First-principles data

TbInAs (P-6m2, no. 187) by MACE-MPA-0 (machine-learned potential) → ΔHf -0.5 eV/atom